According to DD-PBE0 on HSE06 geometries, Ge on Y's site next to Ge on Y's site in cubic Y2O3 (space group Ia-3) (charge -1, spin 1/2, on the Y site with 6 O at a mean 2.28 Å and the Y site with 6 O at a mean 2.28 Å, about C1 symmetry, nucleus: Y with 6 O at 2.22 to 2.32 Å, 3.83 Å from the atom with the most spin) (remark: this charge is never the stable one; the isotropic part lacks core polarization) has an A_iso(⁸⁹Y) of -10.7 MHz and an axial component b of the ⁸⁹Y hyperfine tensor (where A∥ = a + 2b) of -1.15 MHz.